DFT results

Crystal; System; Method; Remark; ZPE contribution to Ea (from the adsorbed state) [eV]; ΔZPE‡ relative to the separated reactants [eV]
OH-terminated α-cristobalite SiO2(101) with 4.9 OH nm⁻² as single silanols; reaction O-H* + La(iPrCp)3 → O-La(iPrCp)2* + iPrCpH (first ligand exchange), periodic cell with a 1.63 nm² cross section; r2SCAN+rVV10; crowded by its periodic images; -0.14; -0.13